Calculated properties

titanium molybdenum nitride (Ti3MoN2) (Imm2, No. 44) by revTPSS (remark: doubtful: the average over energy may be far from the value at the Fermi level itself, and can even change the other way) → DOS near E_F (about ±0.2 eV) 0.704 states/eV per atom
Mo2IrRh intermetallic (Pmm2, No. 25) by DFT-PBEsol → bulk modulus B_0 318 GPa